Simulation summary

When TiMo6Al [#200] (ε_[111] = +1.5%, uniaxial) is calculated with PBE, the density of states within about 0.2 eV of the Fermi level is 0.719 states/eV per atom, the energy relative to the unstrained cell is 2.005 meV/atom and the uniaxial stress, positive in tension is 2.886 GPa.